1. PtIn₆Ge₂O₉ (space group Fm3̄m, no. 225), Cr_{Pt} center: HSE06 hybrid DFT transition level ε(+1/0) measured from the VBM 0.82 eV, transition level ε(+1/0) measured down from the CBM 1.73 eV, transition level ε(0/-1) measured from the VBM 1.01 eV, transition level ε(0/-1) measured down from the CBM 1.54 eV
2. MgSeO4 (space group Cmcm), Cl on O's site, site 8f at 0 0.24 0.04: r²SCAN with HSE06 band edges transition level ε(+1/0) measured from the VBM 2.67 eV, transition level ε(+1/0) measured down from the CBM 2.67 eV, transition level ε(0/-1) measured from the VBM 3.11 eV, transition level ε(0/-1) measured down from the CBM 2.23 eV